Relaxed structures from a DFT study of BCl3 adsorbed on bare NiO(100)

They can include metastable forms and reference structures, such as a clean host or a free molecule. Learned potentials proposed many of the starting structures, and made any amorphous part.

A slab (BCl3Ni48O48), relaxed in r2SCAN+rVV10 with the first 32 atoms held:
100
Lattice="11.7369 0 0 0 11.7369 0 0 0 25" pbc="T T F"
O 1.479 1.464 5
O 4.413 1.464 5
O 7.348 1.464 5
O 10.282 1.464 5
Ni 0.016 2.931 5.016
Ni 2.951 2.931 5.016
Ni 5.885 2.931 5.016
Ni 8.819 2.931 5.016
O 1.479 4.398 5
O 4.413 4.398 5
O 7.348 4.398 5
O 10.282 4.398 5
Ni 0.016 5.865 5.016
Ni 2.951 5.865 5.016
Ni 5.885 5.865 5.016
Ni 8.819 5.865 5.016
O 1.479 7.332 5
O 4.413 7.332 5
O 7.348 7.332 5
O 10.282 7.332 5
Ni 0.016 8.799 5.016
Ni 2.951 8.799 5.016
Ni 5.885 8.799 5.016
Ni 8.819 8.799 5.016
O 1.479 10.266 5
O 4.413 10.266 5
O 7.348 10.266 5
O 10.282 10.266 5
Ni 0.016 11.733 5.016
Ni 2.951 11.733 5.016
Ni 5.885 11.733 5.016
Ni 8.819 11.733 5.016
Ni 1.457 1.475 7.025
O 0.023 0.024 7.09
O 2.899 0.024 7.096
Ni 4.396 1.461 7.062
Ni 7.332 1.461 7.054
Ni 10.263 1.462 7.056
O 0.014 2.909 7.097
O 2.906 2.909 7.096
O 5.866 2.93 7.055
O 8.796 2.93 7.054
Ni 1.463 4.396 7.067
Ni 4.4 4.399 7.051
Ni 7.332 4.398 7.057
Ni 10.265 4.398 7.052
O 2.934 5.867 7.054
O 5.869 5.868 7.052
O 8.795 5.868 7.052
O 11.729 5.868 7.054
Ni 1.464 7.33 7.055
Ni 4.399 7.331 7.057
Ni 7.333 7.334 7.055
Ni 10.265 7.331 7.058
O 2.934 8.798 7.054
O 5.863 8.8 7.056
O 8.801 8.8 7.056
O 11.73 8.798 7.054
Ni 1.464 10.264 7.056
Ni 4.395 10.267 7.056
Ni 7.332 10.262 7.057
Ni 10.268 10.266 7.055
O 5.865 11.725 7.053
O 8.796 11.723 7.052
O 4.404 1.433 9.082
O 10.235 1.431 9.075
O 7.319 1.462 9.109
Ni 5.858 2.926 9.099
Ni 8.776 2.925 9.098
O 1.447 4.415 9.091
O 4.421 4.427 9.08
O 7.319 4.395 9.113
O 10.218 4.423 9.084
Ni 2.912 5.868 9.1
Ni 5.856 5.871 9.098
Ni 8.774 5.869 9.098
Ni 11.715 5.867 9.101
O 1.449 7.33 9.11
O 4.385 7.333 9.114
O 7.318 7.335 9.112
O 10.249 7.332 9.115
Ni 2.91 8.784 9.099
Ni 5.849 8.793 9.102
Ni 8.778 8.793 9.102
Ni 11.716 8.783 9.1
O 4.388 10.249 9.103
O 10.247 10.249 9.103
O 1.446 10.254 9.076
O 7.317 10.258 9.116
Ni 5.858 11.728 9.098
Ni 8.772 11.728 9.097
Ni 11.675 11.675 9.15
Ni 3.002 2.991 9.19
Ni 11.643 2.984 9.195
Ni 2.957 11.673 9.167
O 1.454 1.442 9.579
B 1.467 1.607 11.001
Cl 2.959 2.68 11.541
Cl 11.673 2.601 11.56
Cl 1.539 11.719 11.873

A slab (BCl3Ni48O48), relaxed in r2SCAN+rVV10 with the first 32 atoms held:
100
Lattice="11.7369 0 0 0 11.7369 0 0 0 25" pbc="T T F"
O 1.479 1.464 5
O 4.413 1.464 5
O 7.348 1.464 5
O 10.282 1.464 5
Ni 0.016 2.931 5.016
Ni 2.951 2.931 5.016
Ni 5.885 2.931 5.016
Ni 8.819 2.931 5.016
O 1.479 4.398 5
O 4.413 4.398 5
O 7.348 4.398 5
O 10.282 4.398 5
Ni 0.016 5.865 5.016
Ni 2.951 5.865 5.016
Ni 5.885 5.865 5.016
Ni 8.819 5.865 5.016
O 1.479 7.332 5
O 4.413 7.332 5
O 7.348 7.332 5
O 10.282 7.332 5
Ni 0.016 8.799 5.016
Ni 2.951 8.799 5.016
Ni 5.885 8.799 5.016
Ni 8.819 8.799 5.016
O 1.479 10.266 5
O 4.413 10.266 5
O 7.348 10.266 5
O 10.282 10.266 5
Ni 0.016 11.733 5.016
Ni 2.951 11.733 5.016
Ni 5.885 11.733 5.016
Ni 8.819 11.733 5.016
Ni 1.465 1.471 7.027
Ni 4.403 4.403 7.046
O 5.871 5.871 7.05
O 0.022 0.026 7.083
O 2.904 0.021 7.104
Ni 4.396 1.459 7.067
Ni 7.33 1.461 7.055
Ni 10.261 1.464 7.053
O 0.016 2.906 7.101
O 2.908 2.911 7.089
O 5.867 2.931 7.055
O 8.797 2.932 7.054
Ni 1.459 4.396 7.065
Ni 7.333 4.398 7.057
Ni 10.268 4.394 7.058
O 2.931 5.868 7.054
O 8.799 5.864 7.055
O 11.725 5.867 7.054
Ni 1.461 7.33 7.055
Ni 4.398 7.333 7.057
Ni 7.334 7.333 7.055
Ni 10.264 7.33 7.058
O 2.931 8.798 7.054
O 5.864 8.799 7.055
O 8.8 8.8 7.056
O 11.725 8.798 7.052
Ni 1.464 10.266 7.055
Ni 4.393 10.268 7.059
Ni 7.33 10.263 7.057
Ni 10.266 10.266 7.053
O 5.866 11.726 7.055
O 8.797 11.725 7.052
O 4.409 1.446 9.091
O 10.238 1.436 9.071
O 7.319 1.462 9.11
Ni 5.856 2.929 9.1
Ni 8.772 2.925 9.097
O 1.429 4.417 9.088
O 4.425 4.442 9.068
O 7.321 4.396 9.114
O 10.228 4.405 9.102
Ni 2.909 5.873 9.099
Ni 5.858 5.876 9.095
Ni 8.776 5.865 9.102
Ni 11.712 5.867 9.1
O 1.447 7.332 9.11
O 4.381 7.335 9.113
O 7.319 7.334 9.113
O 10.245 7.33 9.117
Ni 2.906 8.787 9.097
Ni 5.848 8.793 9.102
Ni 8.774 8.793 9.102
Ni 11.711 8.784 9.097
O 4.393 10.239 9.099
O 1.419 10.254 9.071
O 7.316 10.259 9.116
O 10.239 10.253 9.104
Ni 5.851 11.729 9.1
Ni 8.766 11.729 9.096
Ni 11.66 11.681 9.127
Ni 3.006 3.013 9.165
Ni 11.651 2.964 9.204
Ni 2.958 11.666 9.213
O 1.467 1.485 9.55
B 1.592 1.593 10.97
Cl 2.879 2.918 11.501
Cl 11.7 2.142 11.706
Cl 2.24 11.707 11.665
